crystal	space group	system	functional	remark	ionization potential (IP) [eV]
KCNSe	Pbcm	(010) surface, 13.4 Å film	PBEsol	-	5.59
V2Pt3S3Se7	-	2D slab	HSEsol	doubtful	5.86
monoclinic Cs2Cd2SPo2	C2/m, #12	(010)-oriented surface, 9.4 Å thick film	r2SCAN+rVV10	-	4.77
monoclinic AlB3N2P2	Cm, #8	2D slab, 2-layer	HSE06+D3	doubtful	5.97